Task: estimate the r²SCAN+rVV10 result for the band of the bend of NH bonded to three Al (the lower in wavenumber of 2 such; one mode per cell) at the reacting site before the step N-H* + MoO2Cl2 → N-MoO2Cl* + HCl on AlN(10$\bar{1}$0) surface with each top-layer Al capped by one NH$_{2}$ and each top-layer N by one H (0.9 nm² cell) (remark: not checked against measurements).
Answer: infrared intensity (per cell, field normal to the surface) 0.1 km/mol

Q: What does r²SCAN+rVV10 give for the band of the rock of BH2 bonded to Ge and Si (mixed with the twist of BH2 bonded to Ge and Si; one mode per cell) at the reacting site after the step B2H6(g) → BH3* + BH3(g) (at the two atoms of one dimer (bare Si and bare Ge)) on (001) face of silicon (2×1 structure, rest of the surface covered with H) (2.4 nm² cell) (remark: not checked against measurements; this method's intensities are noisy on Si and Ge, and weak ones by twofold or more; the product may have lower forms)?
A: The infrared intensity (per cell, field normal to the surface) is 0.1 km/mol.

Task: estimate the rev-vdW-DF2 result for the band of the O-H stretch of weakly hydrogen-bonded OH bonded to Si (the lower in wavenumber of 2 such; one mode per cell) at the reacting site after the step Hf-O-H* + ZrCl4 → Hf-O-ZrCl3* + HCl (earlier: HfCl4 binds at O-H and loses Cl as HCl, then H2O replaces the grafted group's Cl with OH, releasing HCl (three times)) on α-cristobalite SiO$_{2}$(101) slab bearing 4.9 single silanols (≡Si-OH) per square nanometer of surface (1.6 nm² cell) (remark: not checked against measurements; the product may have lower forms).
Answer: infrared intensity (per cell, field normal to the surface) 180 km/mol

Q: What does DFT (PBEsol) give for the band of the bend of OH bonded to two Ga (the 2nd highest in wavenumber of 6 such; 4 modes per cell) on hydroxylated (010) β-Ga$_{2}$O$_{3}$ (OH coverage: 5.8 nm⁻² terminal, 5.8 nm⁻² bridging) (1.4 nm² cell) (remark: not checked against measurements)?
A: The infrared intensity (per cell, field normal to the surface) is 11 km/mol.

Task: estimate the rev-vdW-DF2 result for the band of the O-H stretch of OH bonded to Hf and In (one mode per cell) at the reacting site after the step O-H* + HfCl4 → O-HfCl3* + HCl on hydroxylated bixbyite In2O3(111), with 3.4 bridging OH per nm² (1.8 nm² cell) (remark: not checked against measurements; noisy force constants; the product may have lower forms).
Answer: infrared intensity (per cell, field normal to the surface) 3.0 km/mol

Q: What does DFT (PBEsol) give for the band of the bend of GeH bonded to three Ge (10 modes per cell) at the reacting site before the step Ge-H* + Hf(NEtMe)4 → Ge-Hf(NEtMe)3* + HNEtMe on Ge(100)-(2×1)-H phase with all dimers doubly occupied as H–Ge–Ge–H (1.3 nm² cell) (remark: not checked against measurements; rough, from few k-points)?
A: The infrared intensity (per cell, summed over both in-plane directions) is 5500 km/mol.

Q: What does rev-vdW-DF2 give for the band of the umbrella of CH3 bonded to Si (3 modes per cell) at the reacting site after the step O-H* + SiMe3(NMe2) → O-SiMe3* + HNMe2 on (0001)-oriented SiC (4H polytype) with one OH bonded to each uppermost silicon atom (1.0 nm² cell) (remark: not checked against measurements; an idealized termination; the product may have lower forms)?
A: The infrared intensity (per cell, field normal to the surface) is 26 km/mol.

Task: estimate the DFT (PBEsol) result for the band of the umbrella of CH3 bonded to N (mixed with the antisymmetric deformation of CH3 bonded to N; 2 modes per cell) at the reacting site before the step NMe2* + H* → HNMe2 (earlier: HNMe2 dissociates at a bond to H) on bare Ru(0001) (1.0 nm² cell) (remark: not checked against measurements).
Answer: infrared intensity (per cell, field normal to the surface) 5.7 km/mol

Q: What does r²SCAN+rVV10 give for the band of the N-H stretch of hydrogen-bonded NH2 bonded to two Si (the lower in wavenumber of 2 such; one mode per cell) at the reacting site after the step N-H* + MoCl5 → N-MoCl4* + HCl on (0001) surface of β-Si$_{3}$N$_{4}$ bearing 6.0 NH$_{2}$ and 6.0 NH per square nanometer (1.5 nm² cell) (remark: not checked against measurements; the product may have lower forms)?
A: The infrared intensity (per cell, field normal to the surface) is 17 km/mol.

Task: estimate the DFT (PBEsol) result for the band of the C-H stretch of CH bonded to two C and Hf (the lower in wavenumber of 2 such; one mode per cell) at the reacting site after the step O-H* + Hf(MeCp)2Me(OMe) → O-Hf(MeCp)2(OMe)* + CH4 on hydroxylated α-Al$_{2}$O$_{3}$(0001) (15.3 bridging OH/nm²) (1.4 nm² cell) (remark: not checked against measurements; the product may have lower forms; rough, from few k-points).
Answer: infrared intensity (per cell, summed over both in-plane directions) 8.5 km/mol

Task: estimate the DFT (PBEsol) result for the band of the scissor of OH2 bonded to Zn (4 modes per cell) on hydroxylated wz-ZnO(10$\bar{1}$0) (surface densities in nm⁻²: terminal OH 3.0, bridging OH 3.0, H$_{2}$O 3.0) (1.3 nm² cell) (remark: not checked against measurements; rough, from few k-points).
Answer: infrared intensity (per cell, summed over both in-plane directions) 190 km/mol

Q: What does rev-vdW-DF2 give for the band of the O-H stretch of OH bonded to Si (the higher in wavenumber of 2 such; one mode per cell) on NH$_{2}$/OH/NH-terminated amorphous Si$_{2}$N$_{2}$O (1.7, 3.4 and 3.4 groups/nm², respectively) (1.2 nm² cell) (remark: not checked against measurements; one small patch, and a learned potential made the glass)?
A: The infrared intensity (per cell, field normal to the surface) is 3.1 km/mol.